DFT results

Within r2SCAN, Nb3SbO10 (space group Cm) (remark: doubtful: it includes the strain energy of another functional's geometry) is found to have a mixing enthalpy with respect to Cmcm Sb$_{2}$O$_{5}$ and Cmcm Nb$_{2}$O$_{5}$ of 14.93 meV per atom.